Calculated properties

*SiHI → *SiH + *I on the Co/Si-terminated CoSi$_2$(110) facet was studied in harmonic transition-state theory on optB88-vdW//rev-vdW-DF2 (remark: the same calculation in rev-vdW-DF2 missed its lab check on barriers), where its log10(k$_f$/s⁻¹) at 200 °C equals 10.9, its log10(k$_f$/s⁻¹) at 300 °C equals 11.2, its log10(k$_f$/s⁻¹) at 400 °C equals 11.4 and its common logarithm of the rate constant of the back reaction in s⁻¹ per site, at 300 °C and unit coverages equals 6.5.
H transfer from adsorbed CH$_3$CH$_2$CH$_2$ to the Mo/Si-terminated tetragonal MoSi$_2$(110) surface to give CH$_3$CHCH$_2$* and H* was studied in harmonic transition-state theory on rev-vdW-DF2 (remark: this method missed its lab check on barriers), where its log10(k$_f$/s⁻¹) at 200 °C equals 4.7, its log10(k$_f$/s⁻¹) at 300 °C equals 6.4, its log10(k$_f$/s⁻¹) at 400 °C equals 7.5 and its common logarithm of the rate constant of the back reaction in s⁻¹ per site, at 300 °C and unit coverages equals 4.3.
Within harmonic transition-state theory on r2SCAN+rVV10//rev-vdW-DF2, the reaction SiH3CH3* → CH3* + SiH3* on Ni/Si-terminated NiSi(111) precovered with 5.2 CH3 per nm² (slab area 1.16 × 10⁻¹⁴ cm² per cell) (remark: the same calculation in rev-vdW-DF2 missed its lab check on clean surfaces' barriers; the barrier may be too high, as the path starts above the reactants' lowest state; the layer rearranges into a higher form than its reference, and a lower one may exist) is found to have a log10(k$_f$/s⁻¹) at 200 °C of -6.4, a log10(k$_f$/s⁻¹) at 300 °C of -3.6, a log10(k$_f$/s⁻¹) at 400 °C of -1.7, a common logarithm of the rate constant of the back reaction in s⁻¹ per site, at 300 °C and unit coverages of 0.3 and a log10 γ (reaction probability per gas-phase collision with the surface, no blocking by the layer, 300 °C) of -16.2.
Within harmonic transition-state theory on rev-vdW-DF2, the dissociation of adsorbed N$_2$O into N$_2$* and O* on Ru(0001) bearing 2.9 trimethylenemethane per nm² (1.02 nm² cell, tmm: trimethylenemethane) (remark: this method missed its lab check on clean surfaces' barriers; the saddle has no imaginary mode on a rigid slab; the saddle is mainly another motion than the bond's breaking) is found to have a log10(k$_f$/s⁻¹) at 200 °C of 10.5, a log10(k$_f$/s⁻¹) at 300 °C of 11.1, a log10(k$_f$/s⁻¹) at 400 °C of 11.4, a common logarithm of the rate constant of the back reaction in s⁻¹ per site, at 300 °C and unit coverages of -11.1 and a log10 γ (reaction probability per gas-phase collision with the surface, no blocking by the layer, 300 °C) of 0.0.
the reaction SiI2(CH3)2* → SiI2CH3* + CH3* on Cu(111) was studied in harmonic transition-state theory on RPBE//rev-vdW-DF2 (remark: the path may rise further; only an estimate, as no saddle converged; further bonds break past the saddle; the reactant is unbound in this method, so this means little), where its log10(k$_f$/s⁻¹) at 200 °C equals -2.2, its log10(k$_f$/s⁻¹) at 300 °C equals 0.6 and its log10(k$_f$/s⁻¹) at 400 °C equals 2.6.
Within harmonic transition-state theory on rev-vdW-DF2, the reaction IrF* → Ir* + F* on Ir(111) precovered with 16.5 Si per nm² (1.03 nm² cell) (remark: this method missed its lab check on clean surfaces' barriers; the surface itself rearranges; the layer rearranges into a lower form than its reference; the layer has a lower arrangement that the search missed; counts from the reactant's rearranged layer; the top may be too high, as its layer is in a higher form than the reactant's; the layer is metastable) is found to have a log10(k$_f$/s⁻¹) at 200 °C of 9.4, a log10(k$_f$/s⁻¹) at 300 °C of 9.9 and a log10(k$_f$/s⁻¹) at 400 °C of 10.3.
the dissociation of adsorbed SiH$_3$N(CH$_3$)$_2$ into adsorbed SiH$_2$N(CH$_3$)$_2$ and H on the Ni-covered, Si-terminated NiSi$_2$(111) surface (15.6 Ni nm⁻²) (slab area 1.15 × 10⁻¹⁴ cm² per cell) was studied in harmonic transition-state theory on RPBE//rev-vdW-DF2 (remark: may be too fast, as any rise to the separated fragments isn't counted), where its log10(k$_f$/s⁻¹) at 200 °C equals 7.9, its log10(k$_f$/s⁻¹) at 300 °C equals 8.9, its log10(k$_f$/s⁻¹) at 400 °C equals 9.5 and its log10 of the reactive sticking coefficient at 300 °C equals -1.1.
Within harmonic transition-state theory on r2SCAN+rVV10//rev-vdW-DF2, CH$_3$CH$_2$I(ads) → CH$_2$CH$_2$I(ads) + H(ads) on Mo(110) at a N(CH$_3$)$_2$ precoverage of 4.5 nm⁻² (slab area 1.12 × 10⁻¹⁴ cm² per cell) (remark: the same calculation in rev-vdW-DF2 missed its lab check on clean surfaces' barriers; the program warned about an electronic state; the layer rearranges into a higher form than its reference, and a lower one may exist; a lower path, on which other bonds change too, may exist; may be too fast, as any rise to the separated fragments isn't counted; a reactant or product has no intact minimum) is found to have a log10(k$_f$/s⁻¹) at 200 °C of 2.3, a log10(k$_f$/s⁻¹) at 300 °C of 4.0 and a log10(k$_f$/s⁻¹) at 400 °C of 5.3.